First-principles data

- wurtzite aluminium nitride [No. 186], Hf incorporated on the Al sublattice (Hf_Al), charge 0, spin 1/2, about Cs symmetry, nucleus: N with 3 Al at 1.87 to 1.90 Å and 1 Hf at 2.10 Å, 2.1 Å from the atom with the most spin: DD-PBE0 on HSE06 geometries quadrupole coupling eQVzz/h of ¹⁴N -0.62 MHz, net spin on the atom (in its Voronoi cell) 0.049 electrons
- h-boron nitride [No. 194], B–Al defect pair (B_N–Al_B), at the measured lattice, charge -1, spin 1/2, about Cs symmetry, nucleus: N with 3 B at 1.43 to 1.47 Å, 2.51 Å from the atom with the most spin, mean of 2 alike: r2SCAN on HSE06 geometries quadrupole coupling eQVzz/h of ¹⁴N 0.52 MHz, net spin on the atom (in its Voronoi cell) 0.037 electrons
- hexagonal gallium mononitride, Fe–Cd defect pair (Fe_Ga–Cd_Ga), charge 0, spin 2, about C1 symmetry, nucleus: N with 3 Ga at 1.95 to 1.97 Å and 1 Fe at 1.96 Å, 1.96 Å from the atom with the most spin: r2SCAN on HSE06 geometries quadrupole coupling eQVzz/h of ¹⁴N -0.72 MHz, net spin on the atom (in its Voronoi cell) 0.181 electrons
- cubic yttrium sesquioxide, vacancy–N defect pair (Va_Y–N_O), charge 0, spin 1, on the Y site with 6 O at a mean 2.28 Å, about C1 symmetry, nucleus: N with 1 O at 1.26 Å and 2 Y at 2.70 to 2.75 Å, part of the defect and with the most spin: r2SCAN on HSE06 geometries quadrupole coupling eQVzz/h of ¹⁴N 2.24 MHz, net spin on the atom (in its Voronoi cell) 1.324 electrons